DFT results

crystal  system  functional  remark  A_iso(¹⁷⁵Lu) [MHz]  anisotropic ¹⁷⁵Lu hyperfine constant b (A∥ = a + 2b) [MHz]
m-HfO2  O monovacancy paired with Lu substituting for Hf, charge 0, spin 1/2, on the O site with 3 Hf at a mean 2.08 Å, about C1 symmetry, nucleus: Lu with 6 O at 2.13 to 2.27 Å, part of the defect, 4.05 Å from the atom with the most spin  PBEsol on HSE06 geometries  the isotropic part lacks core polarization  327  23.6